Calculated properties

Pb5SSe3Te (Imm2) / DFT-PBEsol (remark: doubtful: the cell and its end members may not have kept one structure) / energy of mixing from Pb5SSe4 and Pb5STe4 in the Immm structure: 11.91 meV/atom